Computed values

Within rev-vdW-DF2, c-[C(CH(CH$_{3}$)$_{2}$)CHCC(CH$_{3}$)(O)CHCH]* + O* → c-[C(CH(CH$_{2}$)(CH$_{3}$))CHCC(CH$_{3}$)(O)CHCH]* + OH* on Ru(10$\bar{1}$5) is found to have a C–H distance in the transition state, breaking bond of 1.42 angstrom, a TS H···O distance (bond formation) of 1.21 angstrom, a magnitude of the imaginary frequency at the transition state in the rigid-slab approximation of 1350 cm⁻¹, a q$_{ads}$(TS), net Bader charge of -1.85 e and a ZPE difference between transition state and initial state of -0.15 eV.